- Rb3AuF7 (P4/mbm, no. 127): r²SCAN principal component of the electric field gradient at the gold site 32.7 ×10²¹ V/m², asymmetry parameter of the electric field gradient at Au 0.12, magnitude of C_Q(Au) 432 MHz, frequency of the uppermost Au NQR line 217 MHz
- HfFe4Si2 (Pnnm): r2SCAN+SOC m_orb(Si) for M ∥ a -0.001 μ_B, Si orbital moment for magnetization along the b axis -0.003 μ_B